First-principles data

We ran PBE on B2NP [Pmc21] (remark: doubtful) and found that its average electron effective mass is 0.28 m_e.
We ran RPBE+D3 on CaZn2P2 [P-3m1] (-1% uniaxial strain along [0001]) and found that its average electron effective mass is 0.34 m_e.
We ran LAK on MgCdTe2 [P-4m2] and found that its average electron effective mass is 0.16 m_e.
We ran PBEsol on wurtzite aluminum nitride (+2% biaxial strain in the (0001) plane, other dimensions held) and found that its average electron effective mass is 0.28 m_e.
When Mg2TiSnO6 [R3] is calculated with LDA+U, the average electron effective mass is 0.59 m_e.
We ran WC on zinc-blende aluminum antimonide and found that its average electron effective mass is 0.33 m_e. When it is measured, the electron mass is 0.39 m_e (zincblende).
We ran TASK on rock-salt calcium selenide [Fm-3m] (-3% biaxial strain in the (001) plane) (remark: doubtful) and found that its average electron effective mass is 0.38 m_e.
We ran r2SCAN on rock-salt lithium chloride [Fm-3m] and found that its average electron effective mass is 0.46 m_e.
We ran TPSS on CaF2 [Fm-3m] and found that its average electron effective mass is 0.56 m_e.
We ran PBEsol on rock-salt CaO [Fm-3m] (+3.6% biaxial strain in the (001) plane) and found that its average electron effective mass is 0.57 m_e. In experiments on unstrained CaO (phase not stated), the electron mass is 0.5 m_e (700 K, Hall mobility).
We ran LDA on ScInN2 [P3m1] and found that its average electron effective mass is 0.20 m_e.
We ran PBE on LiF [Fm-3m] (+0.5% uniaxial strain along [001]) and found that its average electron effective mass is 0.81 m_e.
When BP (boron phosphide) [P-6m2] is calculated with rev-vdW-DF2, the average electron effective mass is 0.34 m_e. In the lab, BP (zincblende, F-43m) shows an electron mass of 0.67 m_e (300 K).
When SrGaGeH [P3m1] is calculated with PBEsol (remark: doubtful), the average electron effective mass is 0.26 m_e.
We ran PBEsol on ordered Sc0.5Al0.5N [P-4m2] and found that its average electron effective mass is 0.61 m_e.
We ran BLYP on Mg2SiO4 (magnesium orthosilicate) [Fd-3m] (at 2.5 GPa) and found that its average electron effective mass is 0.41 m_e.
When PbZnS2 [P-4m2] is calculated with RPBE, the average electron effective mass is 0.37 m_e.
We ran LDA on B1 cesium fluoride (at 2 GPa) and found that its average electron effective mass is 1.01 m_e.
We ran PBEsol on ordered Ge0.25Si0.75 [P3m1] (+0.8% biaxial strain in the (0001) plane) (remark: doubtful: the gap is so narrow that the bands may be inverted) and found that its average electron effective mass is 0.28 m_e.
When pyrite iron(II) disulfide (at 15 GPa) is calculated with GLLB-SC, the average electron effective mass is 0.39 m_e.
When ScAgSe2 [P-3m1] (+1.5% biaxial strain in the (0001) plane) is calculated with rev-vdW-DF2, the average electron effective mass is 0.61 m_e.
When cubic zinc sulphide (+2.4% biaxial strain in the (001) plane, other dimensions held) is calculated with PBEsol, the average electron effective mass is 0.16 m_e. Experiment gives unstrained ZnS (cubic, F-43m) an electron mass of 0.34 m_e.
When antifluorite sodium telluride (-1.6% biaxial strain in the (001) plane) is calculated with PBEsol, the average electron effective mass is 0.21 m_e.
When gamma-copper iodide [F-43m] is calculated with r2SCAN, the average electron effective mass is 0.18 m_e. In the lab, it shows an electron mass of 0.33 m_e (from emission band temperature shift, exciton-electron collision emission).